hybrid DFT (HSE06) gives C16H11N3O2 [P-1] a theoretical band gap of 2.0 eV. r²SCAN+rVV10 predicts that K2MnSnTe4 [I-42m] has a distance to the next valence band of its spin of 0.00 eV. DFT (r2SCAN) gives Re3Si5Tm2 [P4/mnc] a states at the Fermi level of 0.36 per eV per atom. DFT (r2SCAN) gives O3PbTi [P2/c] a mean electron effective mass of 1.20 m_e. DFT (r2SCAN) predicts that HfZn4Zr [F-43m] has a states at Fermi level with spin-orbit coupling of 0.45 per eV per atom and a cohesive energy with spin-orbit coupling of 3.24 eV/atom. DFT (r2SCAN) predicts that Al2CoFe [I4/mmm] has a mean Bader charge (Fe) of -1.63 e, a mean Bader charge (Co) of -2.00 e and a mean Bader charge (Al) of 1.81 e. r²SCAN+U+rVV10 gives Br2Cl2CuRb2 [Cmce] a Neel temperature of 18 K, a mean field temperature of 41 K, a Curie Weiss temperature of 41 K and a magnon bandwidth of 42 meV. When Br2Cl2CuRb2 (phase not stated) is measured, the Néel temperature is 17.2 K. DFT (r2SCAN) gives S5Sc7Si [Cmcm] a colour CIELAB (L*) of 71, a colour CIELAB (a*) of 7, a colour CIELAB (b*) of 13 and a colour CIELAB (C*) of 15.